According to HSE06, Ba2CrOsO6 [Fm-3m, cubic] has a calculated energy gap of 2.29 eV.